amorphous In-Ga-Zn oxide (In:Ga:Zn = 2:2:1), Zn atom (with a share of the trapped electrons; neighbours O at 2.02, 2.09 and 2.22 Å; nearest metal Zn at 2.50 Å; 5.04 Å from the defect) at interstitial H (charge -1; as a hydroxyl; nearest metals Ga at 2.4 Å, Zn at 2.6 Å, Zn at 2.6 Å, In at 2.8 Å and Ga at 2.9 Å) by r²SCAN (remark: a learned potential made the glass; it may ionize in a larger cell; metals trap two of the electrons, and in HSE06 such forms are almost never as stable as charge +1) -> excess s-electron population in the atomic sphere over that of the same atom in the absence of the defect 0.06
bixbyite indium sesquioxide, interstitial H atom, charge +1, C1 symmetry, local vibrational mode: the 4th highest of 4, mostly of atoms other than the defect's H, in a phonon gap by r²SCAN (remark: its lab check passed, but had no case like this) -> ¹⁶O → ¹⁸O isotope shift of the harmonic frequency for an O atom 0.99 Å from the defect H atom -10.2 cm-1
4-layer WS₂ slab with the stacking sequence AbA BcB CbC BaB, atomic planes listed from the bottom, A/B/C for anions and a/b/c for cations by HSE06 on r²SCAN+rVV10 geometries (remark: not checked against measurements) -> layer-projected weight of the conduction band minimum (CBM) on layer 1 from the bottom 100 %, layer-projected weight of the conduction band minimum (CBM) on layer 2 from the bottom 0.00 %, layer-projected weight of the conduction band minimum (CBM) on layer 3 from the bottom 0.00 %, layer-projected weight of the conduction band minimum (CBM) on layer 4 from the bottom 0.00 %
vacuum-separated HfO₂ (001) slab containing 2 cation planes and constructed from the non-centrosymmetric orthorhombic structure (space group Pca2_1), bulk P ∥ c, 2 H₂O/face taken up in a 26 Å² cell, P+ and P− faces as cut by HSE06 on r²SCAN+rVV10 geometries (remark: not checked against measurements; the film left that phase as it relaxed, and what it became depends on the search; sensitive to the arrangement of H) -> vacuum level difference between the polar faces (positive minus negative) 0.00 eV
Pca2_1 HfO₂:(La,Ce) with 12.5% La and 6.25% Ce on the cation sublattice and 3.12% charge-compensating V_O on the O sublattice, zero pressure, one Hf₂₆La₄Ce₂O₆₂ SQS by GGA-PBEsol (remark: not checked against measurements; the polar phase is strongly distorted) -> average high-frequency dielectric constant ε∞ 5.26
N_O in amorphous In-Zn oxide (In:Zn = 2:1), net charge 0, N-In bond distances: 2.08/2.11/2.16 Å by r²SCAN (remark: a learned potential made the glass) -> net Bader charge of that nitrogen atom -1.12 e
wurtzite Ga₀.₇₅Sc₀.₂₅N doped with 8.33% La on the cation sites, zero pressure, one Ga₃₂Sc₁₂La₄N₄₈ SQS by GGA-PBEsol (remark: not checked against measurements) -> kt2 (electromechanical coupling) 10.6 %
GaEt3 adsorbed on bare cubic TaN(100), distorted, molecular adsorption, coverage 0.65 nm⁻² by rev-vdW-DF2 (remark: the same calculation in r2SCAN+rVV10 missed its lab check; the thin slab distorts; the surface is metastable, as it has a lower form) -> adsorption energy (negative if bound) -1.46 eV